When Hf2AlGa5 (space group Cmmm, no. 65) is calculated with MACE-MPA-0 (machine-learned potential), the E_form is -0.38 eV per atom.